{"formula": "orthorhombic Ag₄Au₂NbS₄Se₄Ta", "sg": "Pmm2, No. 25", "xc": "HSE06 hybrid DFT", "remark": "doubtful: it includes the strain energy of another functional's geometry", "ΔE_mix vs. P4̄m2 Ag₄Au₂TaNbS₈ and P4̄m2 Ag₄Au₂TaNbSe₈ [meV atom⁻¹]": -2.274}